Simulation summary

DFT (PBEsol) gives TlUF$_6$ in R$\bar{3}$, #148 a magnetic moment per atom of 0.1 μB/atom.
TM gives CS$_2$ (carbon bisulfide) in P6$_3$/mmc, #194 (remark: doubtful: it includes the strain energy of another functional's geometry) an energy relative to the Pa$\bar{3}$ phase of 1367 meV per atom.
optPBE-vdW predicts that Y$_6$OsO$_{12}$ in R$\bar{3}$, #148 has a cell volume per atom of 14 A^3/atom.
SOGGA gives U$_2$NBiS$_2$ in P$\bar{4}$m2, #115 (remark: doubtful: it includes the strain energy of another functional's geometry) a formation energy of -0.6 eV atom⁻¹.
HSE06 hybrid DFT predicts that Lu$_3$NbO$_7$ in Pnma, #62 has a cell volume per atom of 13 A^3/atom.
MACE-MPA-0 (machine-learned potential) gives Mn$_2$Fe$_3$Sn$_3$ in Pmmm, #47 an isotropic shear modulus μ (Hill approximation) of 31.05 GPa, an aggregate Young's modulus Y (VRH) of 84.06 GPa, a Poisson's ratio (Voigt–Reuss–Hill average) of 0.354, a longitudinal wave velocity of the polycrystalline aggregate of 4.046 km/s, an aggregate shear-wave velocity V$_S$ of 1.926 km/s and a Θ$_D$ (elastic) of 257.5 K.
r2SCAN meta-GGA predicts that CrV$_2$MoN$_4$ in P$\bar{3}$m1, #164 (P$\bar{3}$m1 ordering, 9% unlike pairs) has a formation energy of -0.9 eV atom⁻¹.
r2SCAN+rVV10 predicts that monoclinic PbTiP2O8 in C2/m (remark: doubtful) has an electron effective mass m* of 2.14 mₑ.
DFT (PBEsol) predicts that Ba2Cu2PSbF2 in P4mm has a formation energy of -1.7 eV atom⁻¹.
PET-OMat-S (machine-learned potential) predicts that InTa3Bi5 in P6/mmm has a C$_{44}$ of 4.67 GPa and a Poisson's ratio (Voigt–Reuss–Hill average) of 0.327.
HSE06 hybrid DFT gives RbScGaF7 in Amm2 (+2.4% uniaxial strain along [001]) a computed energy band gap of 7.0 eV.
DFT-LDA predicts that Cu4ZnCdSn2S8 in C2 (+2% biaxial strain in the (001) plane, other dimensions held) has a computed energy band gap of 0.2 eV.